Simulation summary

r²SCAN predicts that ZrCo7Ga16 (I4/mmm) has a net magnetic moment μ of 0.14 μB/atom.
r²SCAN predicts that CsGdI4 (Pbcm) (remark: the magnetic order is undecided) has a net magnetic moment μ of 0.00 μB/atom.
r²SCAN predicts that L12 Fe3Pt (Pm-3m) has a net magnetic moment μ of 2.34 μB/atom. As measured, Fe3Pt (Pm-3m) has a saturation moment per atom of 2.2 μB (Cu3Au (L1_2) type, ordered, extrapolated to 0 K, magnetization).
r²SCAN predicts that OsGe2 (C2/m) has a net magnetic moment μ of 0.00 μB/atom.
r²SCAN gives Al3Si2As3 (Pmn2_1) a net magnetic moment μ of 0.00 μB/atom.
r2SCAN+rVV10 predicts that GeSb2Br2 (P-3m1) has a net magnetic moment μ of 0.00 μB/atom.
PBEsol predicts that PdPtInPb (Cmcm) has a net magnetic moment μ of 0.00 μB/atom.
r2SCAN+rVV10 gives Ba2Si2P (Fmmm) a net magnetic moment μ of 0.00 μB/atom.
HSE06 predicts that BaAgHgAlS4 (I-4) has a net magnetic moment μ of 0.00 μB/atom.
PBEsol predicts that Ca2Cu2Ga (Immm) has a net magnetic moment μ of 0.00 μB/atom.
r²SCAN gives Rb4Nb4SbO6(B2O5)3(BO3) (P1) a net magnetic moment μ of 0.00 μB/atom.
r²SCAN predicts that PdPbSn (Cmce) has a net magnetic moment μ of 0.00 μB/atom.
r2SCAN+rVV10 predicts that La2Bi (I4/mmm) has a net magnetic moment μ of 0.31 μB/atom.
r2SCAN+rVV10 predicts that BaGa2Te4 (P422) has a net magnetic moment μ of 0.00 μB/atom.
r²SCAN predicts that SrCaU2O8 (P2/m) has a net magnetic moment μ of 0.00 μB/atom.
r2SCAN+U predicts that Li2FeO2 (P4_2/nmc) has a net magnetic moment μ of 0.00 μB/atom.
r²SCAN gives Mg2OS (Pmmn) a net magnetic moment μ of 0.00 μB/atom.
r²SCAN gives La2IrI2 (R-3m) a net magnetic moment μ of 0.00 μB/atom.
r²SCAN gives Sm2YAu3Sb4 (R-3m) (remark: 4f moments left out) a net magnetic moment μ of 0.00 μB/atom.
r²SCAN predicts that MgFeRh2 (Fm-3m) has a net magnetic moment μ of 1.10 μB/atom.
r²SCAN gives Cs2PbHf2O6 (P2_1/c) a net magnetic moment μ of 0.00 μB/atom.
HSE06 gives CaLa23V7BO48 (Pm) a net magnetic moment μ of 0.16 μB/atom.
r²SCAN gives Cu5PdSe4 (P-4) a net magnetic moment μ of 0.00 μB/atom.
r²SCAN predicts that ZnBeSe2 (Pna2_1) has a net magnetic moment μ of 0.00 μB/atom.
r²SCAN gives Sr2Pt2Al (P2_1/c) a net magnetic moment μ of 0.00 μB/atom.
r²SCAN predicts that Cu3Nb4O12 (Im-3) (remark: the magnetic order is undecided) has a net magnetic moment μ of 0.05 μB/atom.
HSEsol predicts that Mg2TeSe (R3m) has a net magnetic moment μ of 0.00 μB/atom.
r²SCAN gives Ti4Al3Si (Pmma) a net magnetic moment μ of 0.00 μB/atom.
r²SCAN predicts that Ag3SbO4 (P4_122) has a net magnetic moment μ of 0.00 μB/atom.
r²SCAN predicts that YNi3 (P3m1) (remark: the magnetic order is undecided) has a net magnetic moment μ of 0.15 μB/atom. In experiments on YNi3 (R-3m), the saturation moment per atom is 0.03 μB (magnetic measurement).
optB86b-vdW predicts that CuBi (Pmma) has a net magnetic moment μ of 0.00 μB/atom.
r2SCAN+rVV10 gives GdAg11GaAs3Se16 (Cm) (remark: the magnetic order is undecided) a net magnetic moment μ of 0.22 μB/atom.